When cubic Ba$_{2}$HfO$_{6}$Pd [Fm$\bar{3}$m] is calculated with DFT-r2SCAN, the atomic volume is 14 Å³/atom. We ran r2SCAN+rVV10 on tetragonal NiRhTe [P4/nmm] and found that its atomic volume is 16 Å³/atom.